Q: What does DFT-r2SCAN give for the Σ5 (210)[001] symmetric tilt GB in CsCl-type RuAl with Ti on Al sites (boundary loaded with 0.84 solute atoms per nm²) (remark: not checked against measurements; the solute's site lies off the boundary plane)?
A: The lowest segregation energy relative to the same kind of site in bulk RuAl (negative if bound) is 0.00 eV.